Simulation summary

With r2SCAN, we obtain for YPd2Au (P4/mmm) a ⟨V_Bader⟩(Y) of 13.2 Å^3, a ⟨V_Bader⟩(Pd) of 18.5 Å^3 and a ⟨V_Bader⟩(Au) of 21.1 Å^3. With r2SCAN, we obtain for Li2Sr2ZrS5 (C2/m) a ⟨V_Bader⟩(Li) of 3.5 Å^3, a ⟨V_Bader⟩(Sr) of 18.7 Å^3, a ⟨V_Bader⟩(Zr) of 12.7 Å^3 and a ⟨V_Bader⟩(S) of 31.8 Å^3. With r2SCAN+rVV10, we obtain for Ba2Au4SnBi3 (P-4m2) a ⟨V_Bader⟩(Ba) of 28.2 Å^3, a ⟨V_Bader⟩(Au) of 27.8 Å^3, a ⟨V_Bader⟩(Sn) of 26.2 Å^3 and a ⟨V_Bader⟩(Bi) of 28.4 Å^3. Calculations on GdRhIn2 (Cmcm) with r2SCAN yield a ⟨V_Bader⟩(Gd) of 19.0 Å^3, a ⟨V_Bader⟩(Rh) of 23.0 Å^3 and a ⟨V_Bader⟩(In) of 22.8 Å^3. With r2SCAN, we obtain for pyrite-type SiP2 a ⟨V_Bader⟩(Si) of 8.1 Å^3 and a ⟨V_Bader⟩(P) of 19.4 Å^3. With r2SCAN+rVV10, we obtain for In7Te10 (R32) a ⟨V_Bader⟩(In) of 24.0 Å^3 and a ⟨V_Bader⟩(Te) of 44.7 Å^3. With r2SCAN+rVV10, we obtain for Ba8IrAg2 (C2/m) a ⟨V_Bader⟩(Ba) of 51.7 Å^3, a ⟨V_Bader⟩(Ir) of 43.4 Å^3 and a ⟨V_Bader⟩(Ag) of 45.6 Å^3. With r2SCAN, we obtain for Rh4CuIn3 (P4/mmm) a ⟨V_Bader⟩(Rh) of 17.3 Å^3, a ⟨V_Bader⟩(Cu) of 11.8 Å^3 and a ⟨V_Bader⟩(In) of 14.3 Å^3. With r2SCAN, we obtain for Y3RhIr2In3 (P-62m) a ⟨V_Bader⟩(Y) of 15.2 Å^3, a ⟨V_Bader⟩(Rh) of 22.9 Å^3, a ⟨V_Bader⟩(Ir) of 29.1 Å^3 and a ⟨V_Bader⟩(In) of 21.2 Å^3. Calculations on NiRh14Al (P4/mmm) with r2SCAN yield a ⟨V_Bader⟩(Ni) of 10.6 Å^3, a ⟨V_Bader⟩(Rh) of 14.4 Å^3 and a ⟨V_Bader⟩(Al) of 5.3 Å^3. With r2SCAN+rVV10, we obtain for Ca3LaTe4 (Cmmm) a ⟨V_Bader⟩(Ca) of 14.8 Å^3, a ⟨V_Bader⟩(La) of 24.4 Å^3 and a ⟨V_Bader⟩(Te) of 47.3 Å^3. With r2SCAN, we obtain for MoNi4Ru (C2/m) a ⟨V_Bader⟩(Mo) of 12.8 Å^3, a ⟨V_Bader⟩(Ni) of 10.9 Å^3 and a ⟨V_Bader⟩(Ru) of 14.3 Å^3.